Computed values

aluminium tantalate (AlTaO$_4$) (space group I4$_1$/a, no. 88) by PBE => energy relative to the P-4m2 structure -152.5 meV/atom
HfO$_4$Sn (space group I4$_1$/a, no. 88) by MACE-MPA-0+D3(BJ) (machine-learned potential) => energy relative to the P-4m2 structure -26.36 meV/atom
MgO$_2$Zn (space group R$\bar{3}$m, no. 166) by LDA+U => energy relative to the P-4m2 structure -43.05 meV/atom